crystal; symmetry; system; functional; result
layered perovskite O4Sr2V; -; -; optB86b-vdW; "density of states within about 0.2 eV of the Fermi level 0.326 states/eV per atom; spin polarisation near the Fermi level 82.72 %; largest spin moment on one atom 0.745 μB"
CoCrPt2; P4/mmm, #123; (001) biaxial strain, ε = +1.5%; MGGAC; "density of states within about 0.2 eV of the Fermi level 1.013 states/eV per atom; spin polarisation near the Fermi level -22.22 %; largest spin moment on one atom 3.061 μB"
GaPd5Zr; P4/mmm, #123; -1% axial strain in the [001] direction; r2SCAN meta-GGA; "density of states within about 0.2 eV of the Fermi level 0.162 states/eV per atom; energy relative to the unstrained cell 0.455 meV/atom; uniaxial stress, positive in tension -1.224 GPa"
CrCu2Na2Te4; C2/m, #12; -; DFT (PBEsol); "density of states within about 0.2 eV of the Fermi level 0.291 states/eV per atom; spin polarisation near the Fermi level 15.60 %; largest spin moment on one atom 3.019 μB"